We ran HSE06@PBE on a 4H-SiC(10-10) slab (H-terminated 5.3 Å slab) and found that its theoretical minimum direct energy gap is 4.208 eV. In the lab, bulk SiC (cubic, F-43m) shows a smallest direct gap of 6.0 eV (300 K).